Simulation summary

Calculations on ZrAgGa₂ in P4/mmm with TM yield a ΔHf of -0.47 eV atom⁻¹.

With DD-r2SCANH, we obtain for PN₂F₅ in P1 (under 3 GPa) a theoretical direct band gap of 14.49 eV.